* SiOCH model surface of methylated a-SiO<sub>2</sub> (2.8 Si-CH<sub>3</sub>/nm², 1.4 OH/nm²), reaction O-H* + RuCpEt(CO)2 → O-RuEt(CO)2* + CpH (RuCpEt(CO)2 = dicarbonyl(cyclopentadienyl)(ethyl)ruthenium) at a full inhibitor layer of bis(dimethylamino)dimethylsilane (bound by SiMe2(NMe2)2 + H* → SiC4H12N* + C2H7N; 0.7 per nm²), 1.45 nm² periodic slab, gas held at 10 Pa: transition-state theory on optB88-vdW//r2SCAN+rVV10 (remark: not checked against measurements; one patch of a glass that a learned potential made; the slab may have a lower form; with estimated vibrations) lg(r<sub>net</sub> / s⁻¹) per site, competing pathways excluded, T = 150 °C -12.6, lg(r<sub>net</sub> / s⁻¹) per site, competing pathways excluded, T = 250 °C -9.7, lg(r<sub>net</sub> / s⁻¹) per site, competing pathways excluded, T = 350 °C -8.0
* homogeneous gas-phase silylation step RhCl(PF₃)₂ + Si₂H₆ → Rh(SiH₃)(PF₃)₂ + SiH₃Cl: transition-state theory with Eckart tunneling on ωB97M-V//ωB97X-D3(BJ) (remark: not checked against measurements; in ωB97M-V at 300 °C it's limited by collisions, so only an upper bound; a far lower saddle may exist; overstated, as the saddle lies below the reactants) log10 of the per-collision reaction probability at 100 °C in the high-pressure limit 0.0, log10 of the per-collision reaction probability at 200 °C in the high-pressure limit 0.0, log10 of the per-collision reaction probability at 300 °C in the high-pressure limit 0.0, log10 of the per-collision reaction probability at 400 °C in the high-pressure limit -0.1
* amorphous In-Zn oxide (In:Zn = 5:1), O atom (bonded to 3 In and 1 Zn; 3.59 Å from the defect) at an O vacancy (charge 0; the missing O was bonded to 1 In and 2 Zn; nearest metals In at 1.7 Å, Zn at 1.7 Å, Zn at 2.6 Å, In at 3.5 Å and In at 3.6 Å): r2SCAN (remark: such values missed their lab check; a learned potential made the glass; the sign means little, as η is near 1) ¹⁷O C_Q -1.96 MHz, electric-field-gradient (EFG) asymmetry η 0.93
* I-transfer step from adsorbed Al(CH<sub>3</sub>)I to the Mo(111) surface, Al(CH<sub>3</sub>)I* → Al(CH<sub>3</sub>)* + I*: rev-vdW-DF2 (remark: this method missed its lab check; no saddle, as the path falls straight to the products; the top lies below the separated reactants or products) forward barrier on the proposed reaction coordinate, measured from the adsorbed reactant -0.01 eV
* amorphous In-Ga-Zn oxide (In:Ga:Zn = 1:1:2), Ga atom (bonded to 4 O; 3.50 Å from the defect) at interstitial H (charge -1; as H on metal; nearest metals Zn at 1.6 Å, Zn at 1.9 Å, Zn at 2.6 Å, Ga at 2.8 Å and Zn at 3.2 Å): HSE06 on r2SCAN geometries (remark: such values missed their lab check; a learned potential made the glass; usually not the lowest form at this charge) ⁷¹Ga NMR quadrupolar coupling parameter C_Q -34.3 MHz
* cyclo[C(CH3)(SiH3)CHCHCHCH] adsorbed on Sc/Si-terminated ScSi(010) (axes c < a < b): rev-vdW-DF2 (remark: this method missed its lab check on binding energies; the program warned about an electronic state) adsorption free energy in the harmonic approximation at 200 °C and 10 Pa -0.75 eV, adsorption free energy in the harmonic approximation at 300 °C and 10 Pa -0.45 eV, adsorption free energy in the harmonic approximation at 400 °C and 10 Pa -0.16 eV
* CH<sub>3</sub>CH<sub>2</sub>CH<sub>2</sub>C_ads → CH<sub>3</sub>CH<sub>2</sub>CHC_ads + H_ads on aluminum-terminated theta-phase CuAl<sub>2</sub>(001): RPBE//rev-vdW-DF2 (remark: not checked against measurements) surface reaction energy ΔE, each adsorbate in its own cell 0.67 eV
* SiClF<sub>3</sub>(a) → SiClF<sub>2</sub>(a) + F(a) on the Si-terminated (112) face of the tetragonal polymorph of MoSi<sub>2</sub>: rev-vdW-DF2 (remark: not checked against measurements) surface reaction energy ΔE, each adsorbate in its own cell -1.02 eV
* CH<sub>3</sub>NH<sub>2</sub> adsorbed on IrAl(110) exposing both Al and Ir atoms: optB88-vdW//rev-vdW-DF2 (remark: the same calculation in rev-vdW-DF2 missed its lab check on binding energies) adsorption free energy in the harmonic approximation at 200 °C and 10 Pa 0.18 eV, adsorption free energy in the harmonic approximation at 300 °C and 10 Pa 0.43 eV, adsorption free energy in the harmonic approximation at 400 °C and 10 Pa 0.68 eV
* GaAs (F-43m) with Si on 3.7% of the As sites (8.1×10²⁰ cm⁻³), periodic array of neutral dopants, at the undoped r2SCAN lattice, no spin-orbit coupling: r2SCAN (remark: not checked against measurements) dopant scattering strength for holes 0.34 eV from the band edge at scattering vector 0.64 Å⁻¹, as rms matrix element times cell volume 47 eV Å³
* OH-terminated a-InGaZnO<sub>4</sub> (rearranged) after substitution of Br for 1.7 OH per nm², 1.16 nm² surface cell: r2SCAN+rVV10 (remark: from a provisional projection; one patch of a glass that a learned potential made) ⟨ICOHP⟩ of intact In–O back bonds, before modification, surface In sites taking up 1 added Br -3.20 eV, average In-O back-bond ICOHP after surface modification (unbroken bonds, surface In with 1 added Br) -3.12 eV
* an O vacancy near the interface of amorphous Al2O3 on amorphous InGaZnO4, 6.6 Å into the amorphous InGaZnO4 from interface 2, total charge +1, reaction: H in the O vacancy → the vacancy + H on a nearby anion: r2SCAN (remark: one path at one site in one model; only H's modes are counted; not checked against measurements) zero-point vibrational energy (ZPVE) correction to the forward barrier height, with H -0.074 eV, ZPE correction to the forward barrier (D) -0.053 eV, ΔE<sub>ZPE</sub>,rev (H) -0.200 eV, zero-point shift of the backward barrier, ²H -0.142 eV, zero-point energy of the products minus that of the reactants, with hydrogen 0.126 eV, difference in zero-point energy between products and reactants, with deuterium 0.089 eV
* NiAl (Pm-3m), free-standing 0.65 nm diameter [111] nanowire, 14 atoms per repeat, as Al7Ni7, 300 K, current along the wire: r2SCAN (remark: not checked against measurements) ballistic conductance 4.77 G₀, Sharvin conductance per unit area 1.12 ×10¹⁵ S/m², conductance per unit cross section relative to bulk in the ballistic limit 1.03, conductivity relative to bulk at the same constant relaxation time 0.889
* aqueous cleavage of the Ga-O bond of Ga(OH)2(H2O)-OZn(OH)(H2O)2 (a cluster model of an oxide of In, Ga, Zn or Sn, such as IGZO or ITO) by water, 3 extra explicit H2O, pure water, hydrolysis reaction: r2SCAN-D4/SMD//B3LYP-D4 (remark: this method missed its lab check; the metal has fewer neighbors than in many solids, so may react far more easily than its film; the metal may hold too few waters; ωB97M-V's barriers on metals are below measured ones; forms with a further bridge, which can be much lower, were left out) ΔG‡ at 25 °C (maximum rise in G from the reactants or any prior minimum) 46.0 kJ/mol, log10(k<sub>Eyring</sub>/s⁻¹) per bond at 25 °C in pure water 4.7
* CH<sub>3</sub>C(C)CHC(C)CH<sub>3</sub>(a) → CH<sub>3</sub>C(C)CH(a) + CH<sub>3</sub>CC(a) on the ruthenium (0001) surface: rev-vdW-DF2 (remark: not checked against measurements) surface reaction energy ΔE, each adsorbate in its own cell 0.49 eV
* m-hafnium oxide, V<sub>O</sub>–V<sub>O</sub> center, charge -2, on the O site with 4 Hf at 2.14 to 2.25 Å, atom: O with 3 Hf at 2.00 to 2.33 Å, 4.0 Å from the defect: r2SCAN ΔSCF (remark: such values missed their lab check; the ground state's spin is unsure) O 1s BE shift referenced to the same crystallographic site in the pristine host -0.69 eV, O 1s core-level binding energy shift relative to the average over O sites in the perfect crystal -0.94 eV, O 1s initial-state CLS vs. the equivalent site in defect-free bulk -0.58 eV, screening contribution to the O 1s binding-energy shift with respect to the corresponding site in the pristine crystal -0.11 eV